Computed values

Within HSE06 on r²SCAN geometries, an In atom (bonded to 5 O at 2.06 to 2.26 Å) in amorphous InGaZnO4 of low density (5.24 g/cm³) (defect-free, quenched sample 2) (remark: such values missed their lab check, which had only other elements; a learned potential made the glass) is found to have a quadrupole coupling C_Q of ¹¹⁵In of 236 MHz.
A N–N defect pair ($\mathrm{N_{O}}$–$\mathrm{N_{O}}$) in low quartz (silicon(IV) oxide) (charge -1, spin 1/2, about C1 symmetry) was studied in r²SCAN on HSE06 geometries (remark: HSE06, which gave the structure, may spread the hole too far), where its net spin on all the N atoms equals 0.94 electrons, its net spin on all the O atoms equals 0.05 electrons and its net spin on all the Si atoms equals 0.00 electrons.